wurtzite AlN (space group P63mc, No. 186), Cd(Al), in the q = -1 charge state by r²SCAN + T-matrix (remark: not checked against measurements; the defect's scattering is probably a little low; a charged defect's resonance can depend on the cell's size) → lowest phonon scattering resonance frequency (sharp or broad) from phase-shift analysis 3.5 THz